Simulation summary

MnP-type PdGe | revTPSS | net moment: 0.00 μB per atom
Al2GeTe (I-42d) | r2SCANh | energy of formation: -0.29 eV per atom
Zr3AlC(0 0 1) surface (No. 63) | DFT (r2SCAN) | surface energy: 1.95 J/m²
Mn3Co4Ga (Im-3m) | DFT (r2SCAN) | largest atomic moment: 3.01 μB | magnetisation: 1.54 T | size of the spin polarisation at Fermi level: 70 % | lead of parallel spins over the best other order: 46 meV per magnetic atom